compound & symmetry & system & method & remark & CBM depth below vacuum [eV] \\
\hline
trigonal Cs$_3$F$_2$Cl & P$\bar{3}$m1 & (10$\bar{1}$0) slab, 3.8 Å film & HISS & - & 0.73 \\
trigonal AgScTe$_2$ & P$\bar{3}$m1 & (11$\bar{2}$0) slab, 10.4 Å film & HSE & - & 4.13 \\
tetragonal ordered Mg$_{0.75}$Zn$_{0.25}$O & P4/nmm & (100) slab, 7.5 Å film & rVV10 & - & 3.65 \\
monoclinic Ga$_5$PAs$_2$Sb$_2$ & Cm & (010) slab, 8.2 Å film & HSE & - & 3.75 \\
orthorhombic RbCs$_2$I$_3$ & Immm & (100) slab, 5.3 Å film & HSE12s & - & 1.46 \\
monoclinic ordered In$_{0.5}$Ga$_{0.5}$S & P2$_1$/m & (010) slab, 5.5 Å film & HISS & - & 3.18 \\
FrICl2 & R-3m & (11-20) slab, 9.5 Å thick film & GGA-PBEsol & - & 3.66 \\
TeAsCl & - & neutral vacant Cl site in a sheet, 36-atom cell & HSE & doubtful & 5.33 \\
cubic Cs$_2$PoI$_6$ & Fm$\bar{3}$m & (111) slab, 13.5 Å film & r²SCAN & - & 4.08 \\
monoclinic BaTeSe$_2$ & C2/c & (001) slab, 7.2 Å film & MGGAC & - & 4.06 \\
RbK4F5 & - & (110) film, about 11 Å thick ({321} on the underlying cubic axes), with Tl for the outermost K & HISS & - & 1.06 \\
monoclinic Zr$_3$Se$_4$Te$_2$ & C2/m & ultrathin sheet, 1 layer & MS1 & - & 4.94 \\